Simulation summary

When Ta2O5 [Pmmn] (-1.5% biaxial strain in the (100) plane) is calculated with PET-OMAD-S (machine-learned potential) (remark: doubtful), the strain energy is 9.471 meV/atom and the avg. in-plane stress (+ = tension) is -7.443 GPa.

We ran PBE on ordered Hf$_{0.5}$Ti$_{0.5}$O$_2$ [P$\bar{4}$2$_1$m] (+2.25% [100]/[001] shear strain) and found that its strain energy is 1.974 meV/atom and its shear stress σ$_s$ is 2.402 GPa.

We ran MACE-MPA-0 (machine-learned potential) on CaGe$_2$HfMg [Cmmm] (biaxially strained by +2% in the (001) plane) and found that its strain energy is 6.011 meV/atom and its avg. in-plane stress (+ = tension) is 2.233 GPa.

When Al$_2$As$_4$Ga$_3$Sb [R3m] (biaxially strained by +1.6% in the (0001) plane) is calculated with GFN1-xTB (tight binding), the strain energy is 4.344 meV/atom and the avg. in-plane stress (+ = tension) is 1.775 GPa.